Calculated properties

| formula | symmetry | theory | average distance from the Cr site to its 6 nearest neighbors [Å] |
|---|---|---|---|
| Zr2Cr2WRe | C2/m | DFT (PBEsol) | 2.569 |
| Hf2TiCrN4 | P2/m | DFT (PBE) | 2.159 |